[SevenNet-0 (machine-learned potential)] IrTi3 (space group Fm-3m, no. 225) (remark: not the ground state): E − E(Pm-3n) = 117.0 meV per atom
[GFN1-xTB (tight binding)] wolfram (space group Im-3m, no. 229): E − E(Pm-3n) = -204.4 meV per atom
[HSE06] hcp elemental tantalum (remark: doubtful: it includes the strain energy of another functional's geometry): E − E(Pm-3n) = 328.3 meV per atom
[PET-OMat-S (machine-learned potential)] fcc cobalt metal: E − E(Pm-3n) = -82.64 meV per atom